| crystal | symmetry | case | expt. | method | remark | result |
|---|---|---|---|---|---|---|
| anti-CdCl2-type diyttrium carbide (11-20) | - | film 5.4 angstroms in thickness | - | r2SCAN meta-GGA | doubtful: it includes the strain energy of another functional's geometry | surface formation energy 1.51 J/m2 |
| LuN | Fm-3m | (001) surface, 14.1 Å film | - | TPSS | - | ionisation energy 3.22 eV |
| Fe3Co2Ni3 | Pm | - | - | DFT (PBEsol) | - | ΔHf 0.01 eV/atom |
| rock-salt rubidium bromide (1 1 0) | Fm-3m | film 7.4 angstroms in thickness | bulk RbBr (NaCl structure, Fm-3m): band gap = 7.51 eV | r2SCAN meta-GGA | - | computed energy gap 4.27 eV |
| GaAlN2 | P3m1 | (11-20) surface, 6.3 Å film | - | PBE0@PBE | - | computed energy gap 4.26 eV |
| dimolybdenum nitride (Mo2N) | R-3m | (11-20) surface, film 7.2 angstroms in thickness | - | RPBE | doubtful: it includes the strain energy of another functional's geometry | surface formation energy 2.62 J/m2 |
| InGa2P3 | Cmc2_1 | - | - | DFT (PBE) | - | average volume per atom 22.5 A^3/atom |
| Cr2TaNbO8 | Imm2 | - | - | HSE03 | - | highest spin moment of any atom 2.876 Bohr magnetons |
| Sn3SiC4 | P-43m | - | - | DFT-LDA | doubtful: it includes the strain energy of another functional's geometry | mixing enthalpy with respect to F-43m SiC and F-43m SnC 60.14 meV per atom |
| Zr2AlRu3 | P-3m1 | - | - | DFT (PBE) | - | DOS near EF (about ±0.4 eV) 0.373 states/eV per atom |
| δ-Ni2Al3 | - | - | - | DFT (PBEsol) | - | DOS near EF (about ±0.4 eV) 0.292 states/eV per atom |
| CdMnS2 (1 0 0) | Pmn2_1 | film 8.2 angstroms in thickness | bulk Mn0.5Cd0.5S (alloy): optical gap = 2.24 eV (powder, direct-gap plot, (αhν)^2, diffuse reflectance Tauc plot) | DFT (PBEsol) | - | computed energy gap 0.81 eV |